monoclinic CuF₃ (C2/m, monoclinic), -2.4% biaxial strain in the (001) plane / PET-OMat-S+D3(BJ) (machine-learned potential) / mean atomic volume: 12.2 A^3/atom